Calculated properties

- tetragonal Fe2AlB2 (#127), elements: metals: r2SCAN meta-GGA minimum anti-site pair energy 2.33 eV
- orthorhombic MoGe2, elements: metals: r2SCAN meta-GGA minimum anti-site pair energy 4.05 eV
- cubic FeNiSb (#216), elements: metals: r2SCAN meta-GGA minimum anti-site pair energy 1.04 eV
- hexagonal SrCo2Al9 (#191), elements: metals: r2SCAN meta-GGA minimum anti-site pair energy 3.66 eV
- KRh2Sb2 (I4/mmm), elements: metals: r²SCAN+rVV10 (remark: another defect is cheaper) minimum anti-site pair energy 3.23 eV
- hexagonal Co2TiSi (#194): r2SCAN meta-GGA minimum anti-site pair energy 1.13 eV
- orthorhombic NaPd2GaSe4 (#59), elements: metals: HSE06 hybrid DFT minimum anti-site pair energy 1.56 eV
- FeSi-type OsSi, elements: metals: r2SCAN meta-GGA minimum anti-site pair energy 1.92 eV
- Fe5Al4 (I4/mmm): r2SCAN meta-GGA minimum anti-site pair energy -0.16 eV
- orthorhombic PdGeS (#29), elements: metals: r2SCAN meta-GGA minimum anti-site pair energy 3.28 eV
- monoclinic Na10TaGaP6 (#8): r2SCAN meta-GGA minimum anti-site pair energy 0.04 eV
- TaCu3Po4 (P-43m), elements: metals: r2SCAN meta-GGA (remark: another defect is cheaper) minimum anti-site pair energy 2.73 eV
- cubic Mo16Co16Ga15 (#217), elements: metals: r2SCAN meta-GGA minimum anti-site pair energy 0.40 eV
- Cu3VSe4 (P-43m), elements: metals: r2SCAN meta-GGA minimum anti-site pair energy 2.53 eV
- Bi4MgO8 (P-1): r2SCAN meta-GGA minimum anti-site pair energy 0.86 eV
- La11Rh4In9 (Cmmm): r2SCAN meta-GGA (remark: another defect is cheaper) minimum anti-site pair energy 1.47 eV